Computed values

| compound | space group | case | functional | remark | result |
|---|---|---|---|---|---|
| monoclinic Bi2CdS4 | C2/m, No. 12 | - | PBEsol | - | volume 23.9 Å³/atom |
| orthorhombic Co5RuMoTa | Amm2, No. 38 | - | PBEsol | - | formation energy -0.16 eV/atom |
| Y5AgIn4 | P4/mmm | (101) surface, 10.5 Å film | HSE06 | - | calculated band gap 0.00 eV |
| tetragonal Ni14MnV | P4/mmm, No. 123 | - | r2SCAN | doubtful | lattice constant a 4.960 Å; lattice constant c 7.021 Å |
| orthorhombic AlIn5As3Sb3 | Amm2, No. 38 | neutral In vacancy (5-fold site), 24-atom supercell, referenced to the pure elements | LDA | doubtful: it includes the strain energy of another functional's geometry | formation energy 0.73 eV |
| tetragonal Pd4Fe | I4/m, No. 87 | - | MEAM (force field) | - | lowest optical phonon at the zone centre (negative if imaginary) 123.7 cm⁻¹ |
| trigonal MnScCsBr6 (11-20) | P312, No. 149 | slab thickness = 13.6 Å | PBEsol | - | net magnetic moment 0.56 μB/atom |
| orthorhombic In2Pt5Rh | Pbam, No. 55 | Co-for-Rh substitution, on 1 of 4 sublattice sites | HSE06 | - | density of states within about 0.4 eV of the Fermi level 0.443 states/eV per atom; spin polarisation near the Fermi level -1.69 %; net spin moment of the cell 1.183 μB; largest spin moment on one atom 2.494 μB |
| Pb3Sn2S3Se2 | I4mm | (110) surface, 5.9 Å film | HSE06 | - | surface energy 0.04 J/m2 |
| Ti4NiGaN2 | P-6m2 | (11-20) surface, 4.4 Å film | r2SCAN | - | mean distance to the nearest neighbour 2.129 Å; distance between the film's outermost nuclei 2.879 Å; shortest distance between two atoms 1.938 Å |
| monoclinic CuLaCaTe3 (010) | P21/m, No. 11 | slab thickness = 8.6 Å | PBEsol | - | surface energy 0.59 J/m2 |
| tetragonal W6NbTa | P4/mmm, No. 123 | neutral Nb on the Ta site, 32-atom supercell, referenced to the pure elements | optB88-vdW | doubtful: it includes the strain energy of another functional's geometry | formation energy 0.12 eV |